Calculations on Zn-site Mg paired with a Zn vacancy in IGZO (P2/m) (cation-ordered cell, M = 1 μB at charge -1, M = 0 μB at charge -2) with HISS (remark: one charge is never the lowest (negative U); such values missed their lab check) yield a lattice relaxation energy in charge state -1, starting from the relaxed structure of charge state -2 of 1.37 eV, a Huang–Rhys factor in charge state -1, starting from the geometry of charge state -2 of 50, a ħΩ (charge -1, -1/-2 configuration coordinate) of 24 meV, a lattice relaxation energy in charge state -2, starting from the relaxed structure of charge state -1 of 1.62 eV, a Huang–Rhys factor in charge state -2, starting from the geometry of charge state -1 of 45 and a ħΩ (charge -2, -1/-2 configuration coordinate) of 33 meV.
With ωB97M-V//ωB97X-D3(BJ), we obtain for gaseous Sc(SMe)3 (name: tris(methanethiolato)scandium) (remark: not checked against measurements) a vertical ionization energy of 8.86 eV, an adiabatic IP (cation undergoes rearrangement) of 8.09 eV, a vertical electron affinity (VEA) of 0.82 eV, an adiabatic electron affinity of 1.23 eV and a VDE (anion) of 1.36 eV.
With r2SCAN with HSE06 band edges, we obtain for Ga-site Gd in GaAl7N8 (Cm) (atomically ordered alloy, each species in equilibrium with its pure elemental phase) (remark: not converged with the cell's size; the guest's 4f shell is frozen; not checked against measurements) a midgap formation energy of 0.11 eV and a favoured charge state with the Fermi energy at the middle of the band gap of 0.00 e.
Calculations on the etch step Cl2(g) → Cl (on a further Ge) + Cl (on the site's neighbour Ge), with the surface's Ge-Ge and Ge-Ge parted, and Ge-H formed (the first reaction of Cl2 near the Ge-Ge back bond of (*Ge)3GeH) on Ge(111) surface with each topmost Ge atom bonded to one H atom (cell area 1.25 nm²) with transition-state theory on r2SCAN+rVV10 (remark: this method missed its lab check on barriers; a lower path may exist; another bond may react more easily) yield a log10(r/s⁻¹) for barrier crossing per vacant site from the gas at 1 Torr and 25 °C of -1.3, a log10(r/s⁻¹) for barrier crossing per vacant site from the gas at 1 Torr and 250 °C of 0.3, a log10(r/s⁻¹) for barrier crossing per vacant site from the gas at 1 Torr and 600 °C of 1.4, a common logarithm of the rate coefficient in s⁻¹ for crossing the barrier from the adsorbed state at 25 °C of 4.4, a common logarithm of the rate coefficient in s⁻¹ for crossing the barrier from the adsorbed state at 250 °C of 7.8 and a common logarithm of the rate coefficient in s⁻¹ for crossing the barrier from the adsorbed state at 600 °C of 9.6.
With ωB97M-V/SMD//B3LYP-D4, we obtain for OH⁻ attack on a Ge(SiH3)2F-SiH3 cluster representing SiGe with Ge–Si bond rupture in aqueous medium (plus 3 explicit H2O, etchant conc. 1 M, proceeding associatively) (remark: this method missed its lab check; ωB97M-V's barriers for Ge and SiGe are far above those from measured etch rates) an implicit-solvent correction to the activation free energy at 25 °C of 20.2 kJ mol⁻¹ and a zero-point energy contribution to the Gibbs free energy of activation at 25 °C of -15.1 kJ mol⁻¹.
Calculations on a Cl atom (in Cl3Ti; bonded to Ti, and to Al of the surface; one of 2 alike) of the adsorbed product of the step TiCl4 → TiCl3* + Cl* on adsorbate-free Al(111) (coverage = 0.91/nm2) with r2SCAN on r2SCAN+rVV10 geometries (remark: the product may have lower forms) yield a Bader charge on Cl in the ground state of -0.73 e, a Bader atomic charge q(Cl) in the core-hole final state, hole charge counted of -0.10 e, a ΔN_Bader of the adsorbate (core-hole state minus ground state, overestimates charge transfer) of 0.64 and an initial-state Cl 2p3/2 CLS range over like atoms (max − min) of 0.07 eV.
With PW6B95-D3(BJ)//ωB97X-D3(BJ), we obtain for the gas-phase oxidative addition TaHCp2 + HBr → TaH2Cp2Br (remark: the same calculation in ωB97M-V missed its lab check on transition metals' reaction enthalpies; strong spin-orbit coupling is left out) an enthalpy of reaction at 298 K of -216.1 kJ mol⁻¹.
Calculations on the O atom (of those within 4 Å) whose 1s level changes most at an O vacancy (charge +2) in amorphous gallium zinc oxide with an atomic Ga:Zn ratio of 2:1 with LAK ΔSCF on r2SCAN geometries (remark: not checked against measurements; a learned potential made the glass; without the cell's charged background, about 0.2 eV higher per unit of positive charge; some sites include a lasting rearrangement of the glass) yield a ΔBE(O 1s) vs. the defect-free film's O mean, avg. of the 3 sites bonded to 3 Ga + 1 Zn of 0.51 eV and a ΔBE(O 1s) vs. the defect-free film's O mean, avg. of the 3 sites bonded to 1 Ga + 3 Zn of 0.32 eV.
With HSE, we obtain for C on O's site next to Si on Al's site in α-Al2O3 (R-3c) (charge 0, spin 1/2, about C1 symmetry, nucleus: C with 1 Si at 1.80 Å and 3 Al at 1.92 to 2.04 Å, part of the defect and with the most spin) a principal ¹³C hyperfine coupling constant of smallest magnitude of -27.4 MHz, a principal ¹³C hyperfine coupling constant of intermediate magnitude of -27.6 MHz, a principal ¹³C hyperfine coupling constant of largest magnitude of 170 MHz and a core-polarization contribution to the ¹³C isotropic hyperfine coupling constant of -73.4 MHz.
With r2SCAN+rVV10, we obtain for wurtzite-structure GaN containing 16.7 at.% magnesium and 16.7 at.% hafnium relative to total cations ((0001)-oriented film at 0% biaxial strain, single Ga32Mg8Hf8N48 special quasirandom structure) an average Z*_Born(Ga) for directions perpendicular to c of 2.69 e, a mean Z*33 of Ga (3 ∥ c) of 2.80 e, an average Z*_Born(Mg) for directions perpendicular to c of 1.88 e, a mean Z*33 of Mg (3 ∥ c) of 2.04 e, an average Z*_Born(Hf) for directions perpendicular to c of 3.51 e and a mean Z*33 of Hf (3 ∥ c) of 3.97 e.
Calculations on an O atom in an interstitial position near the boundary between orthorhombic Hf0.5Zr0.5O2(100) and amorphous SiO2 (0.2 Å into the orthorhombic Hf0.5Zr0.5O2 from interface 1, bonded to 1 Hf + 2 Zr at charge +1, bonded to 1 Hf + 2 Zr at charge -2) with HSE (remark: one site in one model; the defect moves or rebonds away from this site) yield a net spin moment of the cell at charge +1 of 1 μB, a d(O–Hf), shortest bond of the O atom, q = +1 of 2.117 Å, an intrinsic atomic orbital charge, O atom, q = +1 of -0.82 e and a max. Hirshfeld spin per atom (O, q = +1) of 0.62 μB.
With r2SCAN with semicore states, we obtain for an O atom (bonded to 4 Zn at 1.92 to 1.98 Å) in amorphous indium zinc oxide with an atomic In:Zn ratio of 1:2 (defect-free, melt-quenched sample 3) (remark: such values missed their lab check; a learned potential made the glass) a ¹⁷O quadrupolar coupling constant C_Q of -3.35 MHz.